Calculations on ordered NiGe<sub>0.5</sub>Si<sub>0.5</sub> (space group Pmc2<sub>1</sub>, orthorhombic) with DFT-r2SCAN yield a lattice parameter along the a axis of 3.373 Å, a unit-cell edge length b of 5.706 Å, a unit-cell edge length c of 5.234 Å, a mass density of 7.190 g cm⁻³ and an average distance from each atom to its closest neighbor of 2.292 Å.